Calculated properties

Compound, Space group, Case, Method, Remark, Result
NiAs-type VP, No. 194, "(10-10) facet, thickness t = 8.0 Å", PBEsol, -, average nearest-neighbour interatomic distance 2.327 Å; slab thickness between the outermost nuclei 7.179 Å; smallest interatomic separation 2.284 Å
HfTi2N3, No. 164, "(10-10) facet, thickness t = 8.0 Å", PBE, -, average nearest-neighbour interatomic distance 2.033 Å; slab thickness between the outermost nuclei 6.821 Å; smallest interatomic separation 1.953 Å
CaC2-type LuC2, I4/mmm, "(100) surface, 8.8 Å film", PBEsol, -, average nearest-neighbour interatomic distance 1.657 Å; slab thickness between the outermost nuclei 7.248 Å; smallest interatomic separation 1.284 Å
MgSnGe2O4, -, two-dimensional (2D) nanosheet, r²SCAN, -, average nearest-neighbour interatomic distance 2.023 Å; vertical height h between the lowest and highest atoms 2.181 Å; cell length a 5.216 Å; lattice constant b 5.235 Å; Sn–neighbour distance averaged over the 4 closest atoms 2.239 Å; Ge–neighbour distance averaged over the 4 closest atoms 2.054 Å
PdNi, No. 166, "(10-10) facet, thickness t = 6.1 Å", PBEsol, -, average nearest-neighbour interatomic distance 2.460 Å; slab thickness between the outermost nuclei 4.956 Å; smallest interatomic separation 2.361 Å
orthorhombic TlI, -, "two-dimensional (2D) nanosheet, 4L", rev-vdW-DF2, -, average nearest-neighbour interatomic distance 3.331 Å; vertical height h between the lowest and highest atoms 23.11 Å; mean layer spacing 6.503 Å
orthorhombic NiSi, No. 62, "(110) facet, thickness t = 7.0 Å", PBEsol, -, average nearest-neighbour interatomic distance 2.205 Å; slab thickness between the outermost nuclei 6.071 Å; smallest interatomic separation 2.143 Å
ullmannite-type NiSbSe, -, "(001) facet, thickness t = 9.0 Å", PBEsol, -, average nearest-neighbour interatomic distance 2.414 Å; slab thickness between the outermost nuclei 7.526 Å; smallest interatomic separation 2.362 Å
ordered PdGe0.5Si0.5, No. 31, "(100) facet, thickness t = 6.9 Å", PBEsol, -, average nearest-neighbour interatomic distance 2.406 Å; slab thickness between the outermost nuclei 5.144 Å; smallest interatomic separation 2.339 Å
MnFe2, No. 65, "(010) facet, thickness t = 6.0 Å", PBE, doubtful, average nearest-neighbour interatomic distance 2.423 Å; slab thickness between the outermost nuclei 4.052 Å; smallest interatomic separation 2.405 Å
fcc Pd, -, "(001) facet, thickness t = 9.7 Å", PBEsol, -, average nearest-neighbour interatomic distance 2.726 Å; slab thickness between the outermost nuclei 7.683 Å; smallest interatomic separation 2.723 Å
In3Ga2P4As, No. 44, "(010) facet, thickness t = 6.1 Å", PBEsol, -, average nearest-neighbour interatomic distance 2.454 Å; slab thickness between the outermost nuclei 4.620 Å; smallest interatomic separation 2.358 Å
Ba2ZrSnP2Cl2, -, two-dimensional (2D) nanosheet, PBEsol, -, average nearest-neighbour interatomic distance 2.753 Å; vertical height h between the lowest and highest atoms 4.694 Å; Sn–neighbour distance averaged over the 3 closest atoms 2.865 Å; Zr–neighbour distance averaged over the 3 closest atoms 2.484 Å
L12 NbZn3, -, "(111) facet, thickness t = 9.1 Å", PBE, -, average nearest-neighbour interatomic distance 2.624 Å; slab thickness between the outermost nuclei 7.202 Å; smallest interatomic separation 2.607 Å
ZrPtSi, No. 62, "(001) facet, thickness t = 7.5 Å", PBEsol, -, average nearest-neighbour interatomic distance 2.549 Å; slab thickness between the outermost nuclei 6.146 Å; smallest interatomic separation 2.427 Å
CoNiAl2, -, "(110) film, about 10 Å thick, with In for the outermost Al", PBE, -, average nearest-neighbour interatomic distance 2.455 Å; vertical height h between the lowest and highest atoms 9.272 Å; substituent–host NN distance in the slab 2.577 Å
CeIr2P2, No. 129, "(100) facet, thickness t = 6.2 Å", PBEsol, -, average nearest-neighbour interatomic distance 2.463 Å; slab thickness between the outermost nuclei 4.530 Å; smallest interatomic separation 2.274 Å
ordered NiP0.5As0.5, No. 187, "(11-20) facet, thickness t = 3.5 Å", PBEsol, -, average nearest-neighbour interatomic distance 2.215 Å; slab thickness between the outermost nuclei 2.448 Å; smallest interatomic separation 2.185 Å
W3Ge2Si4, No. 12, "(001) facet, thickness t = 9.0 Å", PBEsol, -, average nearest-neighbour interatomic distance 2.539 Å; slab thickness between the outermost nuclei 8.154 Å; smallest interatomic separation 2.495 Å
SnGe4SeTe4, No. 160, "(11-20) facet, thickness t = 4.2 Å", PBEsol, -, average nearest-neighbour interatomic distance 2.714 Å; slab thickness between the outermost nuclei 2.374 Å; smallest interatomic separation 2.540 Å
W2MoGeSi5, No. 8, "(010) facet, thickness t = 6.9 Å", PBE, -, average nearest-neighbour interatomic distance 2.551 Å; slab thickness between the outermost nuclei 5.104 Å; smallest interatomic separation 2.506 Å
layered LiCoO2, No. 166, "(11-20) facet, thickness t = 8.4 Å", PBEsol, -, average nearest-neighbour interatomic distance 1.895 Å; slab thickness between the outermost nuclei 6.892 Å; smallest interatomic separation 1.839 Å
TiMoN2, No. 164, "(10-10) facet, thickness t = 9.7 Å", LDA, -, average nearest-neighbour interatomic distance 2.066 Å; slab thickness between the outermost nuclei 8.533 Å; smallest interatomic separation 1.961 Å
ordered Sb2Se0.5Te2.5, No. 12, "(010) facet, thickness t = 8.5 Å", PBEsol, -, average nearest-neighbour interatomic distance 2.762 Å; slab thickness between the outermost nuclei 8.191 Å; smallest interatomic separation 2.658 Å